DFT results

Calculations on intermetallic YMn2Ga2 (space group I4/mmm) with HSE06 (remark: not the ground state) yield a density of states within about 0.2 eV of the Fermi level of 0.520 states/eV per atom, a spin polarisation near the Fermi level of -7.35 %, an elastic constant C11 of 56.90 GPa, an elastic constant C12 of 88.84 GPa, an elastic constant C13 of 60.33 GPa and an elastic constant C33 of 118.9 GPa. With HSE06, we obtain for KBa2ReO6 (potassium barium rhenium oxide) (space group Fm-3m) a volume of 16 Å³/atom. With HSE06, we obtain for BaSrTa2O6 (space group P4/mmm) a volume of 13 Å³/atom. Calculations on Ni2PdS4 (space group Cmmm) (at 6 GPa) with LDA yield a calculated band gap of 0.0 eV. Calculations on RbKCaH4 (rubidium potassium calcium hydride) (space group I4mm) with BEEF-vdW yield a volume of 21 Å³/atom. With r2SCAN, we obtain for intermetallic MgWRh2 (space group P4/mmm) (+1.5% (100) biaxial strain) (remark: doubtful) an energy relative to the unstrained cell of 6.026 meV/atom. Calculations on intermetallic LaTi2In3 (space group P4/mmm) (at the lattice parameters of LaSc2In3) with rMS-RPBEl yield a magnetic moment of 0.5 μB/atom. Calculations on La2SeSHF (space group P-6m2) (superlattice period 2 + 2) with PBEsol yield a volume of 19 Å³/atom. Calculations on intermetallic LaFe2 (space group Fd-3m) with MACE-MPA-0 (machine-learned potential) yield a volume of 17 Å³/atom. With PET-OMat-S (machine-learned potential), we obtain for intermetallic BaGa (space group R-3m) (uniaxial strain ε = -3% along [11-20]) a lowest optical phonon at the zone centre (negative if imaginary) of 38.07 cm⁻¹. With PBEsol, we obtain for InAl3P2As2 (space group Cmm2) a volume of 23 Å³/atom. Calculations on MnCdZnO3 (space group P-3m1) with PBEsol+SOC (remark: not the ground state) yield a density of states within about 0.4 eV of the Fermi level of 0.256 states/eV per atom, a largest spin moment on one atom of 4.390 μB and a largest orbital moment on one atom, in size of 0.001 μB. With RPA@r2SCAN, we obtain for Sc2NiAs (scandium nickel arsenide) (space group Amm2) a formation energy of -1.0 eV/atom. Calculations on BeCu2SnSeS3 (space group P1) with GW (G₀W₀@r2SCAN) yield a calculated band gap of 1.2 eV. Calculations on YAP (YAlO3) (-2.4% (001) biaxial strain) with HISS yield a calculated band gap of 8.0 eV. With HSE06, we obtain for intermetallic Co4Ni2Al3In3 (space group I4/mmm) (remark: doubtful) a formation energy of -0.2 eV/atom. With HSEsol, we obtain for rock-salt NaF (space group Fm-3m) (+3% biaxial strain in the (111) plane) a calculated smallest direct gap of 8.243 eV. In experiments on unstrained NaF (Fm-3m), the band gap is 11.5 eV (approximate value). Calculations on Cs2ZnF4 (cesium zinc fluoride) (space group I4/mmm) with B3PW91 yield a calculated smallest direct gap of 8.032 eV. Calculations on intermetallic TaCuGa2 (space group P4/mmm) with HSE06 yield a volume of 15 Å³/atom. Calculations on TaNbRu4Ir2 (space group I4/mmm) with PBEsol (remark: without LO-TO splitting) yield a highest zone-center phonon of 241 cm-1. Calculations on CaNa2SiSTe3 (space group Cm) (at the lattice parameters of CaAg2SiSTe3) with evGW@r2SCAN yield a calculated smallest direct gap of 3.822 eV. With r2SCAN, we obtain for Hf3Cu (space group P4/mmm) (on the lattice of Hf3Pd) a density of states within about 0.2 eV of the Fermi level of 0.934 states/eV per atom, a mean Fermi velocity of 2.610 10⁵ m/s, a Drude plasma energy (mean over directions) of 3.246 eV, a Drude plasma energy (in the basal plane) of 3.626 eV, a Drude plasma energy (along c) of 2.305 eV and a resistivity times mean free path, ρλ (mean over directions) of 15.81 10⁻¹⁶ Ω m². Calculations on InBN2 (space group P-4m2) with r2SCAN yield an electron effective mass of 0.18 m_e. Calculations on intermetallic MgNi2Al (space group P4/mmm) with HISS yield a calculated band gap of 0.0 eV.